Simulation summary

HSE06+D3(BJ) predicts that AsSe [C2/c] (at 4.5 GPa) (remark: doubtful: it includes the strain energy of another functional's geometry) has an enthalpy relative to the Cmc21 structure of -139.2 meV/atom.